{"compound": "borosilicate glass (BSG) with 4 B atoms per 15 Si atoms (Si30B8O72 cell)", "system": "one Ar atom, lowest-energy interstitial site of one cell, centre 3.02 Å from the nearest pristine host atom, shortest contact with the host Ar···O 3.20 Å", "method": "rev-vdW-DF2 on r²SCAN+rVV10 geometries", "remark": "not checked against measurements; the glass is a bond-switching model", "incorporation energy relative to the isolated gas species (negative if bound) [eV]": -0.21}
{"compound": "layered hexagonal (held flat) AlN with Sc on 29.2% of the cation sites", "system": "stress-free, one quasi-random Al34Sc14N48 cell", "method": "r²SCAN+rVV10", "crystal volume per cation-sublattice site [Å3]": 21.49, "lattice constant ratio (c/a)": 1.252}
{"compound": "the gas-phase reaction NbF3 → NbF2 + F", "method": "a collision-limit estimate on ωB97M(2)//PBE0-D3(BJ)", "remark": "not checked against measurements; a ground state's spin is unsure", "log₁₀ of the upper-bound high-pressure-limit rate coefficient in s⁻¹ at 200 °C": -44.2, "log₁₀ of the upper-bound high-pressure-limit rate coefficient in s⁻¹ at 300 °C": -33.7, "log₁₀ of the upper-bound high-pressure-limit rate coefficient in s⁻¹ at 400 °C": -26.3}
{"compound": "alpha-cristobalite SiO2 (101) surface, single silanol coverage 4.9 /nm²", "system": "reaction O-H* + Mn(EtCp)2 → O-Mn(EtCp)* + EtCpH (first ligand exchange), cell cross-section 1.63 nm² parallel to the surface", "method": "rev-vdW-DF2//r²SCAN+rVV10", "remark": "not checked against measurements; the gas's spin state is unsure", "adsorption energy before reaction (negative if bound) [eV]": -2.03, "energy of the separated products relative to the separated reactants [eV]": -0.27, "E(separated products, best site found) − E(separated reactants) [eV]": -0.69, "E(adsorbed products) − E(separated reactants), before desorption [eV]": -1.21}
{"compound": "hydroxylated wurtzite ZnO(0001), with 5.6 bridging OH per nm²", "system": "surface Zn atom (bonded to 4 O; 1.3 Å below the adsorbate-free surface's top heavy atom; one of 2 alike) beside the adsorbed product of the step O-ZnEt* + O3 → O-Zn(OOOEt)* (earlier: ZnEt2 binds at O-H and loses Et as C2H6), coverage 0.92 per nm²", "method": "r²SCAN ΔSCF on r²SCAN+rVV10 geometries", "remark": "its lab check passed, but had no case like this; the slab has an unscreened polarization field; the slab's own field lowers the top's lines by roughly 0.2 eV against the substrate's; its calibration, in a metal, may not carry over; the product may have lower forms", "Zn 2p3/2 BE (vs. E_vac of the adsorbate-free surface, one-point calibration to experiment) [eV]": 1024.44}
{"compound": "zinc-blende GeSi", "space_group": "F-43m", "system": "Zn on Si's site, ordered model, charge -2, no free-carrier scattering, 1e20 defects/cm³", "method": "PBEsol (partly with r²SCAN force constants) + T-matrix and Boltzmann transport", "remark": "the same calculation in r2SCAN missed its lab check on dopants that give free carriers; the real, disordered material conducts heat much less well", "LTC at 300 K with the defect modelled solely by its mass difference ΔM [W/m·K]": 85.2, "lattice thermal conductivity κ_L at 300 K including only the force-constant perturbation of the defect [W/m·K]": 64.2}
{"compound": "SiHI* -> SiI* + H* on IrSi(011) with Si termination, in the b < a < c setting", "method": "harmonic transition-state theory on RPBE//rev-vdW-DF2", "remark": "an adsorbate has partly split; the saddle has no imaginary mode on a rigid slab", "log10 of the reverse reaction rate per site in s⁻¹ at unit coverages and 300 °C": 10.8}
{"compound": "amorphous In-Ga-Zn oxide (In:Ga:Zn = 1:3:2)", "system": "Ga atom (bonded to 4 O; 3.03 Å from the defect) at an O vacancy (charge +2; the missing O was bonded to 2 In and 1 Ga; nearest metals Ga at 2.0 Å, Ga at 2.4 Å, In at 2.4 Å, In at 3.0 Å and Ga at 3.0 Å)", "method": "LAK on r²SCAN geometries", "remark": "such values missed their lab check; a learned potential made the glass; includes a lasting rearrangement of the glass", "NQCC C_Q for Ga-71 [MHz]": 15.0}
{"compound": "adsorbate-free amorphous HfO2", "system": "ligand transfer O* + SO2Cl2 → O-SO2Cl* + Cl*, which hands Cl to a top Hf atom (originally bonded to 5 O), simulation cell with a 1.19 nm² cross-section parallel to the surface", "method": "transition-state theory on ωB97M-V//r²SCAN+rVV10", "remark": "not checked against measurements; one patch of a glass that a learned potential made; this method's largest rise lies between other states", "log10 of the kinetic constant in s⁻¹ for the adsorbed molecule passing over the barrier at 150 °C": 6.0, "log10 of the kinetic constant in s⁻¹ for the adsorbed molecule passing over the barrier at 250 °C": 7.2, "log10 of the kinetic constant in s⁻¹ for the adsorbed molecule passing over the barrier at 350 °C": 7.9}
{"compound": "amorphous InGaZnO4 of low density (5.24 g/cm³)", "system": "O atom (of those within 4 Å) whose 1s level changes most at an O vacancy holding two H (charge 0)", "method": "r2SCAN meta-GGA", "remark": "such values missed their lab check; a learned potential made the glass; some sites include a lasting rearrangement of the glass", "mean absolute nuclear quadrupole coupling constant C_Q of oxygen-17 across 8 sites [MHz]": 3.40, "¹⁷O C_Q magnitude (min of 8 sites) [MHz]": 1.13, "highest absolute value of C_Q(¹⁷O) across 8 sites [MHz]": 4.94, "1σ spread in the magnitude of C_Q(¹⁷O) across 8 sites [MHz]": 1.42}
{"compound": "shorted MIM capacitor with a wurtzite AlN(0001) dielectric and Ta(111) electrodes", "system": "8 cation layers thick, bcc Ta strained to match the film, abrupt interfaces, single domain", "method": "LDA on r²SCAN+rVV10 geometries", "remark": "the same calculation in r2SCAN+rVV10 missed its lab check; an electrode reconstructed; includes any change in the interface's bonding", "electron barrier change ΔΦ_n upon polarization switching (away from the electrode minus toward it) [eV]": -0.03}
{"compound": "gas-phase conversion of Rh(CH2CHCH2)(CO)2 to RhCl(CO)2 via protonolysis by HCl with release of CH3CHCH2", "method": "r²SCAN-D4//ωB97X-D3(BJ)", "remark": "the same calculation in ωB97M-V missed its lab check on activation energies; a lower saddle may exist", "singlet TS enthalpy relative to isolated reactants (T = 298 K) [kJ/mol]": 46.7}